Computed values

Calculations on Si0.5Ge0.5(100), with OH on each dimer's Si and H on its Ge, on alternate sides of the row, after replacing 1.6 OH per nm² by F (in-plane supercell area: 1.23 nm2) with r2SCAN+rVV10 (remark: one random arrangement of the alloy; this method missed its lab check on level shifts) yield a valence band maximum of the slab's upper half relative to vacuum of -5.17 eV and an E$_{CBM}$ − E$_{vac}$ for the slab's top half of -3.85 eV.